Q: What does LAK on r2SCAN geometries give for an O atom (bonded to 1 In and 2 Ga; 2.94 Å from the defect) at an O vacancy holding two H (charge 0; as two H on metals; the missing O was bonded to 1 In and 2 Ga; nearest metals Ga at 2.0 Å, Ga at 2.0 Å, In at 2.4 Å, Zn at 2.9 Å and Zn at 3.0 Å) in InGaZnO4 (amorphous) (remark: such values missed their lab check; a learned potential made the glass)?
A: The C_Q(¹⁷O) is 5.45 MHz.

Task: estimate the LAK on r2SCAN geometries result for an O atom (bonded to 2 In and 2 Zn; 2.84 Å from the defect) at an O vacancy (charge 0; the missing O was bonded to 1 In and 2 Ga; nearest metals Ga at 1.6 Å, In at 1.7 Å, Ga at 2.4 Å, Zn at 2.6 Å and In at 3.4 Å) in amorphous 3:1:1 indium-gallium-zinc oxide (remark: such values missed their lab check; a learned potential made the glass).
Answer: C_Q(¹⁷O) 2.71 MHz

Q: What does LAK on r2SCAN geometries give for an O atom (bonded to 2 Ga and 1 Zn; 2.72 Å from the defect) at an O vacancy (charge 0; the missing O was bonded to 2 In, 1 Ga and 1 Zn; nearest metals In at 1.8 Å, In at 1.9 Å, Ga at 2.2 Å, Zn at 2.5 Å and Ga at 3.6 Å) in amorphous 1:3:2 indium-gallium-zinc oxide (remark: such values missed their lab check; a learned potential made the glass)?
A: The C_Q(¹⁷O) is -3.20 MHz.

Q: What does r2SCAN meta-GGA give for an O atom (bonded to 3 Ga; 3.45 Å from the defect) at an O vacancy (charge +2; the missing O was bonded to 2 Ga and 1 Zn; nearest metals Zn at 2.1 Å, Ga at 2.7 Å, Ga at 2.9 Å, Ga at 3.3 Å and Ga at 3.3 Å) in amorphous 1:2:1 indium-gallium-zinc oxide (remark: such values missed their lab check; a learned potential made the glass; includes a lasting rearrangement of the glass)?
A: The C_Q(¹⁷O) is 5.60 MHz and the asymmetry ηQ of the quadrupole coupling tensor is 0.57.

Q: What does HSE06 on r2SCAN geometries give for an O atom (bonded to 3 In and 1 Ga; 2.56 Å from the defect) at an O vacancy (charge 0; the missing O was bonded to 2 In, 1 Ga and 1 Zn; nearest metals Zn at 1.4 Å, In at 2.3 Å, In at 2.4 Å, Ga at 2.4 Å and Zn at 3.5 Å) in amorphous 2:1:1 indium-gallium-zinc oxide (remark: such values missed their lab check; a learned potential made the glass; it may ionize in a larger cell)?
A: The C_Q(¹⁷O) is 4.02 MHz.

Task: estimate the LAK on r2SCAN geometries result for an O atom (bonded to 1 In and 3 Zn; to 2 In and 2 Zn without the defect; 3.49 Å from the defect) at interstitial H (charge +1; as a hydroxyl; nearest metals Zn at 2.3 Å, In at 2.5 Å, Zn at 2.7 Å, Zn at 2.7 Å and Zn at 2.8 Å) in In-Zn-O in the amorphous phase (In:Zn at. ratio 1:3) (remark: such values missed their lab check; a learned potential made the glass; includes a lasting rearrangement of the glass).
Answer: C_Q(¹⁷O) 3.28 MHz

Task: estimate the r2SCAN with semicore states result for an O atom (bonded to 4 Ga at 1.91 to 2.23 Å) in Ga2O3 (amorphous) (defect-free, quenched sample 3) (remark: such values missed their lab check; a learned potential made the glass).
Answer: C_Q(¹⁷O) 2.35 MHz

Q: What does LAK on r2SCAN geometries give for an O atom (bonded to 1 Ga and 2 Zn; 3.89 Å from the defect) at interstitial H (charge +1; as a hydroxyl; nearest metals Ga at 2.4 Å, Zn at 2.5 Å, Ga at 2.7 Å, Ga at 2.8 Å and Zn at 2.8 Å) in Ga-Zn-O in the amorphous phase (Ga:Zn at. ratio 2:1) (remark: such values missed their lab check; a learned potential made the glass; the sign means little, as η is near 1)?
A: The C_Q(¹⁷O) is -4.17 MHz.

Task: estimate the LAK on r2SCAN geometries result for an O atom (bonded to 1 Ga and 3 Zn at 1.84 to 2.39 Å) in amorphous In-Ga-Zn oxide (In:Ga:Zn = 1:3:6) (defect-free, quenched sample 1) (remark: such values missed their lab check; a learned potential made the glass).
Answer: C_Q(¹⁷O) 3.25 MHz

Q: What does HSE06 on r2SCAN geometries give for an O atom (neighbours Zn at 1.91 Å (which has 4 O), Ga at 1.95 Å (6 O), Ga at 1.97 Å (4 O); 2.42 Å from the defect) at interstitial H (charge -1; as H on metal; nearest metals In at 1.8 Å, Ga at 1.9 Å, Zn at 3.3 Å, In at 3.4 Å and In at 3.4 Å) in amorphous In-Ga-Zn oxide (In:Ga:Zn = 2:2:1) (remark: such values missed their lab check; a learned potential made the glass; usually not the lowest form at this charge; includes a lasting rearrangement of the glass)?
A: The C_Q(¹⁷O) is 5.24 MHz and the asymmetry ηQ of the quadrupole coupling tensor is 0.68.

Q: What does HSE06 on r2SCAN geometries give for an O atom (of a hydroxyl; neighbours Zn at 1.96 Å (which has 4 O), Zn at 2.28 Å (5 O), In at 2.53 Å (6 O); H at 0.968 Å; 0.97 Å from the defect) at interstitial H (charge -1; as a hydroxyl; nearest metals Zn at 2.5 Å, In at 2.6 Å, Ga at 2.6 Å, Zn at 2.6 Å and Zn at 2.7 Å) in amorphous 2:1:2 indium-gallium-zinc oxide (remark: such values missed their lab check; a learned potential made the glass; it may ionize in a larger cell; metals trap two of the electrons, and in HSE06 such forms are almost never as stable as charge +1)?
A: The C_Q(¹⁷O) is -6.66 MHz and the asymmetry ηQ of the quadrupole coupling tensor is 0.71.

Q: What does r2SCAN meta-GGA give for an O atom (bonded to 1 In and 2 Ga at 1.84 to 2.05 Å) in amorphous 1:1:2 indium-gallium-zinc oxide (defect-free, quenched sample 1) (remark: such values missed their lab check; a learned potential made the glass)?
A: The C_Q(¹⁷O) is 5.83 MHz and the asymmetry ηQ of the quadrupole coupling tensor is 0.23.

Task: estimate the HSE06 on r2SCAN geometries result for an O atom (bonded to 2 In and 1 Ga; 2.85 Å from the defect) at an O vacancy holding one H (charge +1; as H on metal; the missing O was bonded to 1 In and 2 Ga; nearest metals Ga at 1.8 Å, In at 2.3 Å, Ga at 2.7 Å, In at 3.6 Å and In at 3.6 Å) in amorphous 4:1:1 indium-gallium-zinc oxide (remark: such values missed their lab check; a learned potential made the glass).
Answer: C_Q(¹⁷O) 3.58 MHz

Q: What does r2SCAN meta-GGA give for an O atom (bonded to 3 In and 1 Zn; 3.73 Å from the defect) at an O vacancy holding one H (charge +1; as H on metal; the missing O was bonded to 3 In; nearest metals In at 2.0 Å, In at 2.1 Å, In at 2.8 Å, In at 3.3 Å and In at 3.7 Å) in In-Zn-O in the amorphous phase (In:Zn at. ratio 2:1) (remark: such values missed their lab check; a learned potential made the glass)?
A: The C_Q(¹⁷O) is 2.56 MHz and the asymmetry ηQ of the quadrupole coupling tensor is 0.35.

Q: What does LAK on r2SCAN geometries give for an O atom (bonded to 1 In and 2 Ga; 2.61 Å from the defect) at interstitial H (charge -1; as H on metal; nearest metals In at 1.8 Å, Ga at 1.8 Å, Zn at 2.8 Å, Ga at 3.0 Å and In at 3.1 Å) in amorphous 2:3:1 indium-gallium-zinc oxide (remark: such values missed their lab check; a learned potential made the glass; usually not the lowest form at this charge)?
A: The C_Q(¹⁷O) is 4.77 MHz.

Task: estimate the HSE06 on r2SCAN geometries result for an O atom (bonded to 4 Zn at 1.93 to 1.99 Å) in amorphous 1:1:4 indium-gallium-zinc oxide (defect-free, quenched sample 4) (remark: such values missed their lab check; a learned potential made the glass).
Answer: C_Q(¹⁷O) -2.56 MHz

Q: What does HSE06 on r2SCAN geometries give for an O atom (bonded to 1 In and 3 Zn at 1.92 to 2.09 Å) in In-Zn-O in the amorphous phase (In:Zn at. ratio 1:1) (defect-free, quenched sample 3) (remark: such values missed their lab check; a learned potential made the glass)?
A: The C_Q(¹⁷O) is -2.15 MHz.

Q: What does HSE06 on r2SCAN geometries give for an O atom (bonded to 3 In and 1 Zn; 2.53 Å from the defect) at an O vacancy holding two H (charge 0; as two H on metals; the missing O was bonded to 3 In and 1 Zn; nearest metals In at 2.0 Å, In at 2.5 Å, Zn at 2.5 Å, In at 2.7 Å and In at 2.8 Å) in amorphous 5:1:3 indium-gallium-zinc oxide (remark: such values missed their lab check; a learned potential made the glass; includes a lasting rearrangement of the glass)?
A: The C_Q(¹⁷O) is 2.90 MHz.

Q: What does LAK on r2SCAN geometries give for an O atom (bonded to 1 In, 1 Ga and 2 Zn at 1.83 to 2.42 Å) in amorphous 3:1:2 indium-gallium-zinc oxide (defect-free, quenched sample 6) (remark: such values missed their lab check; a learned potential made the glass; the sign means little, as η is near 1)?
A: The C_Q(¹⁷O) is 3.23 MHz.

Task: estimate the LAK on r2SCAN geometries result for an O atom (bonded to 3 In at 2.12 to 2.20 Å) in amorphous 10:1:1 indium-gallium-zinc oxide (defect-free, quenched sample 1) (remark: such values missed their lab check; a learned potential made the glass).
Answer: C_Q(¹⁷O) -4.17 MHz

Q: What does LAK on r2SCAN geometries give for an O atom (bonded to 3 In and 1 Zn; 3.19 Å from the defect) at an O vacancy holding two H (charge 0; as two H on metals; the missing O was bonded to 1 In, 1 Ga and 1 Zn; nearest metals Zn at 1.9 Å, Ga at 1.9 Å, In at 2.3 Å, Zn at 3.4 Å and Zn at 3.5 Å) in amorphous 5:1:6 indium-gallium-zinc oxide (remark: such values missed their lab check; a learned potential made the glass)?
A: The C_Q(¹⁷O) is 1.83 MHz.

Task: estimate the HSE06 on r2SCAN geometries result for an O atom (bonded to 2 In and 1 Ga; to 2 In, 1 Ga and 1 Zn without the defect; 2.77 Å from the defect) at an O vacancy holding one H (charge -1; as H on metal; the missing O was bonded to 1 In, 1 Ga and 2 Zn; nearest metals Ga at 1.7 Å, Zn at 2.1 Å, In at 2.5 Å, Zn at 2.9 Å and Zn at 3.5 Å) in amorphous 4:2:3 indium-gallium-zinc oxide (remark: such values missed their lab check; a learned potential made the glass; it may ionize in a larger cell; metals trap two of the electrons, and in HSE06 such forms are almost never as stable as charge +1).
Answer: C_Q(¹⁷O) 5.63 MHz